SrMgIrGe2 [I-4m2], neutral Ir vacancy, 25-atom cell by r2SCAN+SOC => average DOS within approximately ±0.4 eV of the Fermi level 0.483 states/eV per atom
Cu1 Ga1 Y2 [P4/mmm, No. 123], Sn on the Ga site, substituted fraction x = 1/8 by r²SCAN => substitutional energy -0.12 eV
Heusler MnRu2Sn, (110)-oriented surface, 6.5 Å slab by SevenNet-0 (machine-learned potential) (remark: not the ground state) => surface energy per unit area 1.84 J/m²
Ru3Ir2Ni [P3m1], (11-20) surface, 8.1 Å film by SOGGA => average DOS within approximately ±0.2 eV of the Fermi level 1.472 states/eV per atom
In1 Zr3, film with its surfaces parallel to the (0001) planes, approximately 10 Å thick, with Al on the outermost In sites by HSE06 => average DOS within approximately ±0.2 eV of the Fermi level 1.059 states/eV per atom
Zr6VNiO2 [Amm2] by PBEsol => net magnetic moment μ 0.05 μ_B/atom
gamma-CuMoO4 [P-1] by mBEEF => calculated maximum gap around the Fermi energy 1.030 eV, calculated electronic gap between occupied and empty levels 1.030 eV
FeCo2 [R3m], neutral Co vacancy (6-fold site), 24-atom cell by HSE06 => average DOS within approximately ±0.4 eV of the Fermi level 0.329 states/eV per atom, spin polarization P close to the Fermi level -37.29 %, net spin magnetisation per cell 53.13 μ_B, max. atomic spin moment ms 3.354 μ_B
L12 AuCu3, Si on the Au site, substituted fraction x = 1/8 by PBEsol => average DOS within approximately ±0.4 eV of the Fermi level 0.300 states/eV per atom
Pt2 Sc1 Sr1 Zn1 [I-4m2, No. 119] by r²SCAN => average DOS within approximately ±0.4 eV of the Fermi level 0.522 states/eV per atom
Nb1 Ni2 Zn3 [P4/mmm, No. 123], (101)-oriented surface, 10.9 Å slab by HSE06 => average DOS within approximately ±0.2 eV of the Fermi level 0.424 states/eV per atom
Cd1 Pb4 S3 Se2 [R3m, No. 160], (11-20)-oriented surface, 4.2 Å slab by PBEsol => calculated energy band gap 1.76 eV
Al1 Cr3 Hf2 [R-3m, No. 166], Ge on the Al site, substituted fraction x = 1/4 by r2SCAN+SOC => average DOS within approximately ±0.4 eV of the Fermi level 1.024 states/eV per atom
Ti2Ta2C3 [C2/m] by r²SCAN => unit cell dimension a 10.37 angstrom, b-axis length 3.117 angstrom, cell parameter along the c axis 5.326 angstrom, density ρ 9.729 g/cm³, mean nearest-neighbor separation 2.128 angstrom, angle between the a and c axes of the conventional cell 101.7 °
Hf2 S7 Se3 Zr3 [Cm, No. 8], two-dimensional structure, 1-layer slab by r2SCAN+D3(BJ) => ΔHf -1.71 eV per atom
Br6 K1 Mg1 Sb1 [P312, No. 149] by HSE06 => isotropic shear modulus μ (Hill approximation) 5.58 GPa, Young's modulus (Voigt–Reuss–Hill average) 14.66 GPa, C11 29.31 GPa, C12 15.32 GPa, C13 8.34 GPa, C33 12.06 GPa